Calculations on RuO3* → RuO2* + O* on Ru(0001) precovered with 5.9 I/nm² (surface cell area 1.02 nm²) with rev-vdW-DF2 (remark: the saddle has no imaginary mode on a rigid slab) yield a Ru-O distance in the transition state (breaking bond) of 2.13 Å, a net Bader charge on the adsorbate in the transition state of -1.30 e and a zero-point correction to the forward barrier of -0.03 eV.